Simulation summary

Q: What does r²SCAN give for K3SmSi2O7 (space group P63/mcm)?
A: The electron mass m* in the basal (ab) plane is 0.63 m0 and the electron effective mass along the c axis is 0.53 m0.

Task: estimate the r²SCAN result for MgPd6Te2 (space group P-62m).
Answer: closest Mg–Pd contact distance 2.60 Å and closest Pd–Te contact distance 2.63 Å

Q: What does r2SCAN+rVV10 give for PdB2S4O16 (space group P-1)?
A: The bulk elastic modulus is 29 GPa.

Task: estimate the r²SCAN result for Y8RuPd2 (space group C2/m).
Answer: total magnetic moment per atom 0.05 μ_B/atom

Task: estimate the r²SCAN result for Cu2Zn6Al (space group C2/m).
Answer: orbital-resolved DOS at E_F for Cu 3d (eV⁻¹ per Cu atom) 0.088, orbital-resolved DOS at E_F for Zn 3d (eV⁻¹ per Zn atom) 0.009 and orbital-resolved DOS at E_F for Al 3p (eV⁻¹ per Al atom) 0.27

Task: estimate the r2SCAN+rVV10 result for PbLu2Se4 (space group Pnma).
Answer: V/N 26.3 A^3/atom

Q: What does r2SCAN+rVV10 shifted to the HSE06 gap give for BaGa2Te4 (space group P4/nbm)?
A: The refractive index extrapolated to infinite wavelength is 2.78, the high-frequency dielectric constant is 7.74, the refractive index n (λ = 589 nm) is 3.24, the long-wavelength Δn is 0.279, the optical birefringence at 589 nm is 0.354 and the direct absorption onset at α = 1 μm⁻¹ is 2.32 eV.

Q: What does r²SCAN give for Zr5Ga2Si (space group I4/mcm)?
A: The orbital-resolved DOS at E_F for Zr 4d (eV⁻¹ per Zr atom) is 1.01, the orbital-resolved DOS at E_F for Ga 4s (eV⁻¹ per Ga atom) is 0.021, the orbital-resolved DOS at E_F for Ga 4p (eV⁻¹ per Ga atom) is 0.20 and the orbital-resolved DOS at E_F for Si 3p (eV⁻¹ per Si atom) is 0.11.

Task: estimate the r²SCAN result for Zr2ZnAl3 (space group R-3m).
Answer: V/N 17.3 A^3/atom

Q: What does r²SCAN give for Ca3Pd5Al2 (space group P4/mbm)?
A: The free-carrier plasma energy without interband screening is 5.24 eV, the lowest of the three principal unscreened plasma energies is 4.34 eV, the lowest plasmon excitation energy is 8.94 eV, the localised surface plasmon Q factor (−ε_1/ε_2) for 633 nm light is 1.4, the fraction of incident sunlight absorbed by an opaque specimen is 27 % and the T_vis of a 10 nm film is 48 %.

Q: What does r2SCAN+U+rVV10 give for RbCuMoCl6 (space group C2)?
A: The electron effective mass m* is 21.00 m0.

Q: What does r²SCAN give for MgHfCoPt (space group F-43m)?
A: The total magnetic moment per atom is 0.00 μ_B/atom.

Q: What does r²SCAN give for Ti2Ni4Zn3 (space group C2/m)?
A: The L* value is 79, the CIELAB a* is -2, the CIELAB b* is 2 and the C*_ab is 2.

Task: estimate the r²SCAN result for Na2YF6 (space group P-62m).
Answer: orbital-resolved DOS at E_F for Y 4d (eV⁻¹ per Y atom) 0.010 and orbital-resolved DOS at E_F for F 2p (eV⁻¹ per F atom) 1.24

Task: estimate the r2SCAN+rVV10 result for C12H32N2O20P4Sn6 (space group P-1).
Answer: theoretical logarithmic volume derivative of the minimum direct bandgap 3.58 eV and bulk modulus 23.1 GPa

Task: estimate the r²SCAN result for AgPS2 (space group C2/c).
Answer: formation enthalpy -0.17 eV/atom

Q: What does r²SCAN give for MnNi6Ir2 (space group P-1)?
A: The C45 is -27.9 GPa, the C46 is -5.2 GPa and the C56 is 11.0 GPa.

Task: estimate the r2SCAN+rVV10 result for W2MoSe4S2 (space group P3m1).
Answer: number of electrons in occupied 3p states per S atom 4.3 and mean energy of the filled sulfur 3p states measured from the valence band edge -4.31 eV

Task: estimate the r²SCAN result for Zr3NiRh2 (space group Cmmm).
Answer: L* value 70, CIELAB a* 8, CIELAB b* 2 and C*_ab 9

Task: estimate the r²SCAN result for Pd6Au5In (space group Cmmm).
Answer: L* value 82, CIELAB a* 0.00, CIELAB b* 5 and C*_ab 5

Q: What does r2SCAN+U+rVV10 give for Cs2KCu2Cl6 (space group C2/m)?
A: The DOS(E_F) is 0.55 per eV per atom.

Task: estimate the r2SCAN+rVV10 shifted to the HSE06 gap result for Cs2IBr (space group R-3m).
Answer: refractive index extrapolated to infinite wavelength 1.67, high-frequency dielectric constant 2.78, refractive index n (λ = 589 nm) 1.70, long-wavelength Δn 0.003, optical birefringence at 589 nm 0.004 and reciprocal dispersive power 31

Q: What does r2SCAN+rVV10 give for C6H22Cl4N2Sn (space group P-1)?
A: The average QTAIM atomic volume of N is 10.8 Å^3, the average QTAIM atomic volume of H is 5.7 Å^3, the average QTAIM atomic volume of Sn is 14.4 Å^3, the average QTAIM atomic volume of C is 10.4 Å^3 and the average QTAIM atomic volume of Cl is 32.8 Å^3.

Q: What does r2SCAN+rVV10 give for PdSnSe4 (space group P2/m)?
A: The bulk elastic modulus is 40 GPa.

Q: What does r²SCAN give for InGaWO6 (space group P-31c)?
A: The splitting of the top two valence bands is 0.00 eV.

Task: estimate the r²SCAN result for MnFePt6 (space group P4/mmm).
Answer: closest Fe–Pt contact distance 2.74 Å, nearest-neighbour spacing d(Pt–Pt) 2.74 Å and closest Mn–Pt contact distance 2.75 Å

Q: What does r²SCAN give for Sc6PtAs2 (space group P-62m)?
A: The V/N is 20.4 A^3/atom.

Task: estimate the HSE06 result for HgInUBr6 (space group P-31c).
Answer: magnitude of the largest U magnetic moment within atomic spheres 1.23 μB

Task: estimate the r²SCAN result for ScFe6Sn6 (space group P6/mmm).
Answer: number of electrons in occupied 3d states per Sc atom 2.1, occupied Sc 3d band center relative to the Fermi level -2.03 eV, number of electrons in occupied 3d states per Fe atom 6.8, occupied Fe 3d band center relative to the Fermi level -2.91 eV, number of electrons in occupied 5s states per Sn atom 1.5 and occupied Sn 5s band center relative to the Fermi level -8.11 eV

Task: estimate the r2SCAN+U result for K2NpO2Br4 (space group C2/m).
Answer: absolute value of eQV_zz/h at the oxygen nucleus 0.869 MHz, max. NQR freq. (O) 0.260 MHz, electric field gradient V_zz at Br -12.3 ×10²¹ V/m², EFG asymmetry parameter η at the Br site 0.90, absolute value of eQV_zz/h at the bromine nucleus 91.5 MHz and max. NQR freq. (Br) 51.5 MHz

Task: estimate the r2SCAN+rVV10 shifted to the HSE06 gap result for C11H7ClO3 (space group P-1).
Answer: refractive index extrapolated to infinite wavelength 1.89, high-frequency dielectric constant 3.56, refractive index n (λ = 589 nm) 1.99, long-wavelength Δn 0.656, optical birefringence at 589 nm 0.829 and reciprocal dispersive power 8.9

Task: estimate the r²SCAN result for MgPtAu2O4 (space group P2/m).
Answer: number of electrons in occupied 5d states per Pt atom 7.7, mean energy of the filled platinum 5d states measured from the valence band edge -5.08 eV, number of electrons in occupied 5d states per Au atom 9.5, mean energy of the filled gold 5d states measured from the valence band edge -3.67 eV, number of electrons in occupied 2p states per O atom 5.0 and mean energy of the filled oxygen 2p states measured from the valence band edge -5.40 eV